Computed values

r2SCAN predicts that the (10-10) face of hexagonal Al6FeGa2 [P-62m, hexagonal] (6.1 Å thick film) has an average distance from each atom to its closest neighbor of 2.533 Å, a slab thickness between the outermost nuclei of 4.414 Å and a minimum distance between any two atoms of 2.449 Å.